ordered Sr0.5Ba0.5O2 (space group C2, #5), keeping the SrCaO4 lattice by r²SCAN (remark: without LO-TO splitting) => highest Γ-point phonon frequency 1032 cm⁻¹
In2GaAlP4 (space group Pm, #6), uniaxial [010] strain of -3% by PET-OMAD-S (machine-learned potential) (remark: without LO-TO splitting) => highest Γ-point phonon frequency 415 cm⁻¹
ordered WS0.75Se1.25 (space group P3m1, #156) by r²SCAN+D3(BJ) (remark: without LO-TO splitting) => highest Γ-point phonon frequency 422 cm⁻¹
D019 Fe3Sn (space group P63/mmc), +1.2% biaxial strain in the (0001) plane by GGA-PBEsol (remark: without LO-TO splitting) => highest Γ-point phonon frequency 258 cm⁻¹
SnTe2 (space group R-3m), on the lattice of TiTe2 by rVV10 (remark: without LO-TO splitting) => highest Γ-point phonon frequency 124 cm⁻¹
VWS4 (space group Amm2, #38) by HSE06+D3(BJ) (remark: doubtful; without LO-TO splitting) => highest Γ-point phonon frequency 489 cm⁻¹
Be5Pt (space group F-43m, #216), [001]–[110] shear strain: +3.38% by GGA-PBEsol (remark: without LO-TO splitting) => highest Γ-point phonon frequency 893 cm⁻¹
SrIrGe2 (space group R-3m, #166), biaxially strained by +1.5% in the (0001) plane by HSE06 (remark: without LO-TO splitting) => highest Γ-point phonon frequency 190 cm⁻¹
VRu2Zn (space group P4/mmm, #123), uniaxial [110] strain of -1.5% by HSE06 (remark: without LO-TO splitting) => highest Γ-point phonon frequency 302 cm⁻¹
Be4CdTe5 (space group I-4m2), -1.6% uniaxial strain along [001] by PET-OMat-S (machine-learned potential) (remark: without LO-TO splitting) => highest Γ-point phonon frequency 506 cm⁻¹
Ga3BN3P (space group P3m1, #156) by PBEsol+D3(BJ)-ATM (remark: without LO-TO splitting) => highest Γ-point phonon frequency 921 cm⁻¹
BeZnGe2Bi4 (space group I-4, #82) by PET-OMat-S (machine-learned potential) (remark: without LO-TO splitting) => highest Γ-point phonon frequency 414 cm⁻¹
BiCuSeO (space group P4/nmm, #129), biaxially strained by +0.75% in the (001) plane by GGA-PBEsol (remark: without LO-TO splitting) => highest Γ-point phonon frequency 407 cm⁻¹
AgIn2AsS2 (space group I-4m2, #119), under an applied pressure of 2 GPa by PBEsol+D3 (remark: without LO-TO splitting) => highest Γ-point phonon frequency 314 cm⁻¹
SrTiPt2Ga (space group I-4m2, #119) by HSE06 (remark: without LO-TO splitting) => highest Γ-point phonon frequency 240 cm⁻¹
Ag3AlGa2O6 (space group C2/m, #12) by GGA-PBEsol (remark: without LO-TO splitting) => highest Γ-point phonon frequency 666 cm⁻¹